Q: What does r²SCAN give for Si diffusion along the Σ5 (001) twist grain boundary in bcc Mo (remark: this method missed its lab check)?
A: The excess energy of Si on a substitutional site over the most favorable Si configuration there is 0.00 eV, the E(Si_Mo + V_Mo pair) − E(most stable Si state there) is 1.28 eV and the energy penalty for Si as an interstitial or interstitialcy relative to its most stable state there is 1.03 eV.

Task: estimate the GGA-PBEsol result for Si diffusion along the Σ5 (310)[001] symmetric tilt grain boundary in fcc Al (remark: the same calculation in r2SCAN missed its lab check).
Answer: excess energy of Si on a substitutional site over the most favorable Si configuration there 0.00 eV, E(Si_Al + V_Al pair) − E(most stable Si state there) 0.50 eV and energy penalty for Si as an interstitial or interstitialcy relative to its most stable state there 0.11 eV